First-principles data

## tetragonal scandium nickel iridium silicide ScNiIrSi3 (space group #139)
r²SCAN results
computed bandgap: 0.00 eV

## tetragonal Mg-Ru-Pd-Sn compound Mg2Ru3PdSn2 (space group #115)
r²SCAN results
computed bandgap: 0.00 eV

## CuAlPN3 (space group C2221)
HSEsol results
computed bandgap: 2.96 eV

## cubic Li-Mn-Pd-Sn compound LiMnPdSn (space group #216)
r²SCAN results
computed bandgap: 0.00 eV

## rhombohedral scandium aluminum oxide ScAlO3 (space group #161)
r²SCAN results
computed bandgap: 5.26 eV

## monoclinic Ba3PBr3 (space group #11)
r²SCAN results
computed bandgap: 1.65 eV

## hexagonal lithium sulfide Li2S (space group #189)
HSE06 results
computed bandgap: 3.95 eV

## Sr3As4 (space group Fdd2)
r2SCAN+rVV10 results
computed bandgap: 0.83 eV

## orthorhombic RaBa2AsAt3 (space group #47)
HSE06 results
computed bandgap: 1.70 eV

## BaCO3 (space group R3m)
r2SCAN0 results
computed bandgap: 7.53 eV

## Ag3Au5S4 (space group P-1)
DD-r2SCANH with spin-orbit coupling results
computed bandgap: 2.04 eV

## Li2SrCaF6 (space group Cm)
an optimally tuned hybrid with spin-orbit coupling results
computed bandgap: 12.59 eV